DFT results

r2SCAN+rVV10 predicts that Nb2Ni (Fmmm, No. 69) (Fmmm-type ordering) has a V/N of 15.3 A^3/atom.

HSE06 predicts that a sheet of HfZrTi2Se8 has a lattice parameter along the a axis of 7.333 Å, a cell parameter along the b axis of 12.71 Å, an average nearest-neighbor distance of 2.584 Å, a thickness d from the bottommost to the topmost atom of 3.107 Å, a shortest bond length from Ti to its first coordination sphere of 2.567 Å and a maximum distance from Ti to its first-shell neighbors of 2.573 Å.

PET-MAD-S 1.6 (machine-learned potential) predicts that In3Al3As5Sb (P3m1, No. 156) has a bulk modulus K of 59 GPa.

r2SCAN+rVV10 gives As2SSe2 (C2/m, No. 12) (0.5 GPa) a computed minimum direct band gap of 0.899 eV.

PET-OMAD-S (machine-learned potential) predicts that BaCd2 (Cmmm, No. 65) (in the BaAg2 lattice) has an isotropic shear modulus μ (Hill approximation) of 8.86 GPa, a Young's modulus E in the Hill approximation of 24.53 GPa, a ν_VRH of 0.385, a polycrystalline longitudinal elastic wave velocity vl of 2.587 km s⁻¹, a transverse sound velocity vt of the polycrystalline aggregate of 1.120 km s⁻¹ and an elastic Debye temperature θD of 123.5 K.

PBEsol+DMFT gives CoNi5S8 (F-43m, No. 216) a computed E_gap of 0.00 eV.

r2SCAN+rVV10 predicts that Sc4PtAg2Ga (R-3m, No. 166) has an E_f of -0.68 eV/atom.

MS0 predicts that Sn3SiC (Ima2) (at 4 GPa) (remark: doubtful) has an average DOS within approximately ±0.2 eV of the Fermi level of 0.288 states/eV per atom.